Simulation summary

Crystal	Case	Functional	Remark	Result
reaction CH₃CH(CH₃)OH* → CH₃C(CH₃)OH* + H* on Ir(111) precovered with 1.9 hfac per nm²	1.61 nm² cell, hfac: hexafluoroacetylacetonate	harmonic transition-state theory on rev-vdW-DF2	this method missed its lab check on clean surfaces' barriers; the barrier may be too low, as DFT didn't follow the whole path; may be too fast, as any rise to the separated fragments isn't counted	log10 of the forward rate constant in s⁻¹ at 200 °C 9.2; log10 of the forward rate constant in s⁻¹ at 300 °C 10.1; log10 of the forward rate constant in s⁻¹ at 400 °C 10.6
an O vacancy near the interface of amorphous Al2O3 on β-Ga2O3(-201)	0.7 Å into the amorphous Al2O3 from interface 2	HISS	one site in one model; a metastable level in HSE06; the same calculation in HSE06 missed its lab check	thermodynamic transition level ε(+1/0) relative to the β-Ga₂O₃ VBM 4.46 eV
polar orthorhombic (Pca21) Hf0.5Zr0.5O2 with Ta on 12.5% of the cation sites and N on 6.25% of the anion sites	stress-free, one quasi-random Hf14Zr14Ta4O60N4 cell	r2SCAN+rVV10	not checked against measurements	average high-frequency dielectric constant ε_∞ 5.24
reaction Ti(CH3)2Cp2(g) + 2 SiHCl3(g) + 6 H2(g) → TiSi2(s) + 6 C2H4(g) + 6 HCl(g)	-	CCSD(T) with measured sublimation enthalpies and rev-vdW-DF2's formation energy of the solid	-	ΔH_298K for the reaction 5.29 eV
amorphous In-Ga mixed oxide with a molar In-to-Ga ratio of 1:5	O atom (bonded to 4 Ga; to 3 Ga without the defect; 2.89 Å from the defect) at an O vacancy holding one H (charge -1; as H on metal; the missing O was bonded to 1 In and 2 Ga; nearest metals Ga at 1.7 Å, In at 1.9 Å, Ga at 2.1 Å, Ga at 3.1 Å and Ga at 3.6 Å)	r2SCAN meta-GGA	such values missed their lab check; a learned potential made the glass; metals trap two of the electrons, and in HSE06 such forms are almost never as stable as charge +1	¹⁷O C_Q -2.76 MHz; EFG tensor asymmetry 0.65
an N vacancy near the interface of Si3N4 on Si(111)	0.8 Å into the amorphous Si3N4 from interface 1, at a site bonded to 3 Si	HSE06 hybrid DFT	one site in one model; one charge is only metastable; this method missed its lab check	(+1/0) charge transition level above the Si VBM 1.35 eV; (+1/0) charge transition level below the CBM of Si -0.23 eV; +1/0 trap level above the valence band edge of amorphous Si₃N₄ 2.84 eV; E_c − E(+1/0), amorphous Si₃N₄ 1.60 eV; (+1/-1) charge transition level above the Si VBM 1.17 eV; (+1/-1) charge transition level below the CBM of Si -0.04 eV
Zn2SnO4 (P4122) with Ti on 6.25% of the Zn sites (1.5×10²¹ cm⁻³)	periodic array of neutral dopants, site beside 6 O, at the undoped r2SCAN lattice, site symmetry 2, no spin-orbit coupling	LAK on r2SCAN geometries	not checked against measurements	mean energy of the minority-spin Ti d level in the conduction band above the valence band edge 5.04 eV; bottom of the minority-spin Ti d level in the conduction band above the valence band edge 4.49 eV; top of the minority-spin Ti d level in the conduction band above the valence band edge 5.84 eV; filling fraction of the minority-spin Ti d level resonant with the conduction band 0.0 %; fraction on the titanium atom of the minority-spin Ti d level in the conduction band 65 %
bare W(110)	Co atom (in C11H10Co2O5; bonded to 5 C and Co, and to W of the surface) of the adsorbed product of the step CCTBA → CO* + C11H10Co2O5* (CCTBA dissociates at its Co-C bond), coverage 0.88 per nm²	PBEsol ΔSCF on r2SCAN+rVV10 geometries	not checked against measurements; the product may have lower forms; less sure for a transition metal in a compound	core-level Co 2p3/2 binding-energy shift (relative to Co bonded to 5 C and Co in gaseous CCTBA, after adding the adsorbate-free surface's work function) -2.58 eV
diffusion of the Al self-interstitial along the coincidence interface of RuAl(110) with N-terminated TiN(111)	matched at 13:21 surface cells, rotated by 11.3°, TiN strained by 1.7% and -1.2%	GGA-PBEsol	the same calculation in r2SCAN missed its lab check; an idealized interface; the defect's lowest form includes an antisite, and might come apart	E_segr vs the same defect in bulk RuAl (<0 = bound) -3.05 eV
single W adatom on Ge-substituted Ru(0001) (Ge in 1/4 of the top layer)	-	GGA-PBEsol	the added element's arrangement is assumed	energy change on exchange with a top-layer atom -2.363 eV
amorphous Al₂O₃/amorphous In₃GaZn₂O₈ heterostructure	In vacancy with added H (charge +1; spin moment 1 μB; 1.6 Å into the amorphous In3GaZn2O8 from the interface; nearest its centre are Zn at 1.1 Å, O at 1.6 Å and O at 2.0 Å) in a stack	PBEsol on HSE06 geometries	atoms' shifts narrowly missed their lab check; one small model of the interface; the passivant doesn't stay bonded at the defect	change in O 1s binding energy on introducing the defect (initial-state model, single-atom value, 3rd highest among 3 kinds of site 4.0 Å from the defect centre) -0.50 eV; defect-induced chemical shift of the oxygen 1s binding energy (initial state, one atom, 2nd highest value among 3 environments at 4.0 Å from the defect centre) 0.36 eV; defect-induced O 1s BE shift without final-state effects (one atom 4.0 Å from the defect center, maximum signed value of the 3 site types there) 0.46 eV; initial-state shift in the 1s binding energy of one oxygen atom caused by the defect centered 4.3 Å away -0.09 eV; initial-state shift in the 1s binding energy of one oxygen atom caused by the defect centered 4.5 Å away -0.24 eV; initial-state shift in the 2p binding energy of one gallium atom caused by the defect centered 5.0 Å away 0.18 eV
Pt(MeCp)Me3 adsorbed on amorphous InGaZnO4 with 6.9 OH per nm²	coverage 0.86 per nm², intact	r2SCAN+rVV10	partly dissociated, with a bond stretched by over 18%; one small patch, and a learned potential made the glass; the surface is metastable, as it has a lower form; a bond of the surface opens	deformation energy of the substrate 1.34 eV; adsorbate contribution to the deformation energy 2.12 eV; ΔE_int of the deformed adsorbate and slab -4.53 eV; nonlocal dispersion contribution to the adsorption energy -0.65 eV